Computed values

crystal; system; theory; remark; result
indium gallium oxide (amorphous, 1 In per 2 Ga); "Ga atom (bonded to 4 O; to 5 O without the defect; 3.03 Å from the defect) at an O vacancy holding one H (charge +1; as H on metal; the missing O was bonded to 1 In and 3 Ga; nearest metals Ga at 1.9 Å, Ga at 1.9 Å, Ga at 2.4 Å, In at 2.7 Å and Ga at 3.2 Å)"; DFT-r2SCAN; "such values missed their lab check; a learned potential made the glass"; "⁷¹Ga C_Q -17.3 MHz; electric field gradient asymmetry parameter 0.72"
a free-standing (111) film of 6 cation layers cut from monoclinic (P21/c) ZrO2; bare, doped with 1 Sr for Zr and 1 O vacancy per 49 Å² cell, dopants in the second cation layer; PBEsol on r2SCAN+rVV10 geometries; "the same calculation in r2SCAN+rVV10 missed its lab check; includes a lasting rearrangement of the host"; segregation energy relative to the film centre, negative if favourable -1.093 eV per Sr